DFT results

RPBE//rev-vdW-DF2 predicts that cyclo[C(CHCH)CH(O)CHCHCHCH]* + O* → cyclo[C(CHC)CH(O)CHCHCHCH]* + OH* on Ru(10-15) has a reaction barrier referenced to the separately adsorbed reactants of 1.34 eV.

RPBE//rev-vdW-DF2 predicts that the reaction cyclo[C(CHCH3)CHCHCHCHCH]* + O* → cyclo[C(CHCH2)CHCHCHCHCH]* + OH* on Mo(111) has a reaction barrier referenced to the separately adsorbed reactants of 0.66 eV.